Computed values

Calculations on water attack on cluster-modeled SiGe (Ge(OH)₃-SiH₃) with Ge-Si bond rupture in aqueous solution (in neat water with 3 additional explicit waters, associative route) with r2SCAN-D4/SMD//B3LYP-D4 (remark: this method missed its lab check) yield a Gibbs energy of the reactant complex relative to the separated reactants (25 °C) of 7.9 kJ/mol, a Gibbs energy of the first intermediate relative to the separated reactants (adduct, 25 °C) of 68.1 kJ/mol, a Gibbs energy of the second transition state relative to the separated reactants (Ge-Si breaks, 25 °C) of 159.8 kJ/mol, a Gibbs energy of the second intermediate relative to the separated reactants (with the bond broken and a new group on the center, 25 °C) of 152.9 kJ/mol and a Gibbs energy of the product complex relative to the separated reactants (25 °C) of -4.9 kJ/mol.
Calculations on the aqueous cleavage of the Si-C bond of Si(OH)F2-CH3 (a cluster model of a low-k organosilicate) by acid hydrolysis with H3O⁺ (3 further explicit waters, etchant at 1 mol/L, associative path) with LC-ωPBE-D3(BJ)/SMD//B3LYP-D4 (remark: this method missed its lab check; probably too high, as the hydronium must stay beside the bond) yield a Gibbs energy of the reactant complex relative to the separated reactants (25 °C) of 34.9 kJ/mol, a Gibbs energy of the intermediate relative to the separated reactants (adduct, 25 °C) of 69.0 kJ/mol, a Gibbs energy of the second transition state relative to the separated reactants (Si-C breaks and 3 H transfers, 25 °C) of 188.3 kJ/mol and a Gibbs energy of the product complex relative to the separated reactants (25 °C) of -32.9 kJ/mol.
With LC-ωPBE-D3(BJ)/SMD//B3LYP-D4, we obtain for HF₂⁻-mediated Sc–O bond scission in the Sc₂O₃ model cluster Sc(OH)₂(H₂O)-OSc(OH)₂(H₂O) in water (3 additional explicit water molecules, 1 M etchant, pathway in which the metal first binds the incoming group) (remark: this method missed its lab check; includes the metal's uptake of water; the metal may hold too few waters; forms with a further bridge, which can be much lower, were left out) a Gibbs energy of the reactant complex relative to the separated reactants (25 °C) of -44.6 kJ/mol, a Gibbs energy of the first transition state relative to the separated reactants (Sc-F forms, 25 °C) of -12.1 kJ/mol, a Gibbs energy of the first intermediate relative to the separated reactants (with the bond whole and a new group other than water on the metal, 25 °C) of -97.4 kJ/mol, a Gibbs energy of the second transition state relative to the separated reactants (Sc-F forms, 25 °C) of -62.0 kJ/mol, a Gibbs energy of the second intermediate relative to the separated reactants (with the bond whole and a new group other than water on the metal, 25 °C) of -123.8 kJ/mol and a Gibbs energy of the third transition state relative to the separated reactants (2 H transfers, 25 °C) of -87.5 kJ/mol.
Calculations on the cleavage of the Ge–O bond by H₂O₂ (O–O bond retained) in water for the Ge(OH)F₂-OGe(OH)₃ cluster model of GeO₂ (3 additional explicit water molecules, 1 M etchant, associative mechanism) with PBE0-D3(BJ)/SMD//B3LYP-D4 (remark: this method missed its lab check) yield a Gibbs energy of the reactant complex relative to the separated reactants (25 °C) of 5.7 kJ/mol, a Gibbs energy of the first transition state relative to the separated reactants (Ge-O forms, 25 °C) of 22.5 kJ/mol, a Gibbs energy of the first intermediate relative to the separated reactants (adduct, 25 °C) of -2.4 kJ/mol, a Gibbs energy of the second transition state relative to the separated reactants (Ge-O forms, 25 °C) of 28.8 kJ/mol, a Gibbs energy of the second intermediate relative to the separated reactants (adduct, 25 °C) of 17.1 kJ/mol and a Gibbs energy of the third transition state relative to the separated reactants (H transfer, 25 °C) of 23.0 kJ/mol.